{"formula": "BaFeIO6", "sg": "P312", "xc": "r2SCAN", "spin polarisation of a current along its best direction [%]": 0.0, "largest altermagnetic splitting [eV]": 0.00, "mean altermagnetic splitting [eV]": 0.000}
{"formula": "Co1 Mn1 N3 P1", "sg": "Cc", "xc": "r²SCAN+rVV10", "spin polarisation of a current along its best direction [%]": 0.0, "largest altermagnetic splitting [eV]": 0.00, "mean altermagnetic splitting [eV]": 0.000, "lead of the best altermagnetic order over the best other [meV per magnetic atom]": -68.2}
{"formula": "Rb2TaBr6", "sg": "I4/mmm", "xc": "r²SCAN+rVV10", "spin polarisation of a current along its best direction [%]": 0.0, "largest altermagnetic splitting [eV]": 0.00, "mean altermagnetic splitting [eV]": 0.000}
{"formula": "FeVF6", "sg": "Imma", "xc": "r²SCAN+U", "spin polarisation of a current along its best direction [%]": 0.0, "largest altermagnetic splitting [eV]": 0.00, "mean altermagnetic splitting [eV]": 0.000, "lead of the best altermagnetic order over the best other [meV per magnetic atom]": -1.7}
{"formula": "Cl1 Co2 Cs1 F5", "sg": "Cc", "xc": "r2SCAN", "spin polarisation of a current along its best direction [%]": 97, "largest altermagnetic splitting [eV]": 0.43, "mean altermagnetic splitting [eV]": 0.041, "lead of the best altermagnetic order over the best other [meV per magnetic atom]": 20.4}
{"formula": "Cr1 In1 O4 Sr1", "sg": "Pnma", "xc": "r2SCAN", "spin polarisation of a current along its best direction [%]": 0.0, "largest altermagnetic splitting [eV]": 0.00, "mean altermagnetic splitting [eV]": 0.000, "lead of the best altermagnetic order over the best other [meV per magnetic atom]": 0.0}
{"formula": "botallackite (dicopper chloride trihydroxide)", "xc": "r²SCAN+rVV10", "spin polarisation of a current along its best direction [%]": 0.0, "largest altermagnetic splitting [eV]": 0.00, "mean altermagnetic splitting [eV]": 0.000, "lead of the best altermagnetic order over the best other [meV per magnetic atom]": -5.9}
{"formula": "B2 Fe1 Nb1 Sc1", "sg": "Cmmm", "xc": "r2SCAN", "spin polarisation of a current along its best direction [%]": 0.0, "largest altermagnetic splitting [eV]": 0.00, "mean altermagnetic splitting [eV]": 0.000, "lead of the best altermagnetic order over the best other [meV per magnetic atom]": -28.5}